First-principles data

compound; space group; case; theory; remark; result
intermetallic Ta2W2Mo; C2/m; -; EAM (force field); without LO-TO splitting; top optical phonon 215 cm-1
intermetallic LuRu2; Fd-3m; -; DFT-PBEsol; -; bulk modulus 197 GPa
KCaI2Br; P1; +2% biaxial strain in the (001) plane; evGW0@r2SCAN; -; calculated smallest direct gap 6.490 eV
Na2Ga2S3Se; C2; -; r2SCAN+rVV10; -; hole mass (harmonic mean over directions) 0.652 m_e
Ca2Sc3GaTe8; Pm; on the lattice of Ca2Al3GaTe8; DFT-r2SCAN; -; "mean distance to the nearest neighbour 2.779 Å; mean distance from the Sc site to its 4 nearest neighbours 2.772 Å"
AgO2; Immm; -; CHGNet 0.3.0 (machine-learned potential); -; volume 14 Å³/atom
radium strontium bromide (Ra2SrBr6); P-62m; -; DFT-r2SCAN; -; "lowest optical phonon at the zone centre (negative if imaginary) 42.42 cm⁻¹; mean electronic relative permittivity 3.427; long-wavelength refractive index (mean over directions) 1.851; birefringence (extraordinary less ordinary index) -0.030"
yttrium zirconium nitride (YZr3N4); Cmmm; -; DFT-r2SCAN; -; "electron-phonon coupling constant λ 0.664; electrons' mean free path at 300 K 5.618 nm"
strontium telluride; P63/mmc; at 6 GPa; DFT (LDA); -; volume 31 Å³/atom
1T-vanadium diselenide; -; +1% axial strain in the [0001] direction; r2SCAN+D3(BJ); without LO-TO splitting; top optical phonon 318 cm-1
cadmium zinc telluride (Cd3Zn2Te5); R3m; +3% axial strain in the [11-20] direction; PET-OMat-S (machine-learned potential); without LO-TO splitting; top optical phonon 175 cm-1
rubidium lithium hafnium fluoride (RbLiHfF6); P312; -; DFT-HSE06; -; energy of formation -3.6 eV/atom
lanthanum palladium silicide (LaPdSi); I41md; -; DFT-r2SCAN; without LO-TO splitting; top optical phonon 306 cm-1
HfZrTa2Ge2; I4mm; -1% uniaxial strain along [110]; DFT-r2SCAN; -; "density of states within about 0.2 eV of the Fermi level 0.400 states/eV per atom; energy relative to the unstrained cell 1.893 meV/atom; uniaxial stress, positive in tension -3.441 GPa"
Hf4AsGaN2; P-6m2; -; PET-MAD-S 1.6 (machine-learned potential); -; bulk modulus 156 GPa
Al2S2Se; Imm2; -; DFT-HSE06; doubtful: it includes the strain energy of another functional's geometry; energy of formation -1.1 eV/atom